Computed values

| formula | symmetry | case | theory | remark | result |
|---|---|---|---|---|---|
| WAl₅ | P6₃22, hexagonal | arsenic atom occupying an aluminum lattice site (site 2 of 3), substituted fraction x = 1/40 | DFT (r2SCAN) | doubtful | substitution energy E_sub 1.05 eV |
| Bi₂Se₂Te | - | phosphorus atom occupying a selenium lattice site (6-fold site) in a sheet, substituted fraction x = 1/14 | DFT (LDA) | doubtful | vacuum work function 5.58 eV |